orthorhombic ordered W₀.₇₅Mo₀.₂₅Ge₀.₂₅Si₁.₇₅ [#44], biaxially strained by +2.4% in the (001) plane, cell otherwise fixed
functional: PBEsol
density of electronic states g(E) within roughly 0.4 eV on either side of the Fermi level: 0.148 states/eV per atom
⟨σ∥⟩ (tension positive): 11.68 GPa

orthorhombic W₂MoVS₈ (tungsten molybdenum vanadium sulfide) [#25], -3% (010) biaxial strain
functional: GFN1-xTB (tight binding)
density of electronic states g(E) within roughly 0.4 eV on either side of the Fermi level: 0.341 states/eV per atom
energy relative to the unstrained structure: 17.62 meV per atom
⟨σ∥⟩ (tension positive): -6.117 GPa

monoclinic ordered ThPSe₀.₅S₀.₅ [#11]
functional: r2SCAN
density of electronic states g(E) within roughly 0.4 eV on either side of the Fermi level: 0.220 states/eV per atom

tetragonal intermetallic NbNi₉Ga₂ [#123], +1% (001) biaxial strain
functional: PBE
remark: doubtful: the average over energy may be far from the value at the Fermi level itself, and can even change the other way
density of electronic states g(E) within roughly 0.4 eV on either side of the Fermi level: 0.541 states/eV per atom

TiTaAl2 [P3m1], +2.4% biaxial strain in the (0001) plane, other dimensions held
functional: PBE
remark: doubtful: the average over energy may be far from the value at the Fermi level itself, and can even change the other way
density of electronic states g(E) within roughly 0.4 eV on either side of the Fermi level: 0.863 states/eV per atom

trigonal WSnS₂Se₂ [#156]
functional: r2SCAN
density of electronic states g(E) within roughly 0.4 eV on either side of the Fermi level: 0.204 states/eV per atom

orthorhombic ZrRuCo₅Ge₆ (zirconium ruthenium cobalt germanide) [#35], +1.5% (010) biaxial strain
functional: PBEsol
density of electronic states g(E) within roughly 0.4 eV on either side of the Fermi level: 0.802 states/eV per atom
energy relative to the unstrained structure: 7.187 meV per atom
⟨σ∥⟩ (tension positive): 5.639 GPa

La5Pb3 [P63/mcm], +2.4% biaxial strain in the (0001) plane
functional: revPBE
density of electronic states g(E) within roughly 0.4 eV on either side of the Fermi level: 1.155 states/eV per atom